DFT results

hydroxylated monoclinic HfO2(-111), with 2.3 terminal OH and 2.3 bridging OH per nm², reaction O-Hf(C5H5)(NMe2)2* + O → O-HfO(C5H5)(NMe2)* + NMe2 (ligand's substitution by a radical; following O-H* + HfCp(NMe2)3 → O-Hf(C5H5)(NMe2)2* + HNMe2; the grafted Hf is bonded to two O of the surface), 1.31 nm² cell; r²SCAN+rVV10 (remark: other bonds change too); zero-point energy correction to the reaction energy from the separated reactants to the separated products: -0.09 eV
otherwise hydrogen-terminated Si(001) 2x1 surface, reaction I* + H* → HI(g) (recombinative desorption) at the two atoms of one dimer (Si-I and Ge-H), 2.36 nm² surface cell; r²SCAN+rVV10; change in zero-point energy on reaction to the separated products: -0.09 eV
amorphous Si2N2O with 1.7 NH2, 3.4 OH and 3.4 NH per nm², etch step (*N)(*O)2Si(NH2) + HF(g) + NH3(g) → (*N)(*O)SiF(NH2) + *OH + NH3(g) (HF breaking the Si-O back bond, with NH3 as the proton's relay), at the Si that starts bonded to O at 1.63, O at 1.64, N at 1.71 and N at 1.72 Å, whose 1.63 Å bond breaks, 1.18 nm² cell; r²SCAN+rVV10 (remark: its edge-sharing tetrahedra may be unusually reactive; one patch of a glass that a learned potential made; one site of one small amorphous model; the surface is metastable, as it has a lower form); zero-point energy correction to the reaction energy from separated reactants to separated products: 0.12 eV
otherwise clean Ge(001)-2×1, reaction B(C2H5)2* → BC2H5* + H* + C2H4(g) (β-hydride elimination; the group's β H atom goes to a surface Ge atom that is three or more bonds from its site) at the two atoms of one dimer (Ge-B(C2H5)2 and Ge-H), 2.56 nm² cell; r²SCAN+rVV10; change in zero-point energy on reaction to the separated products: -0.23 eV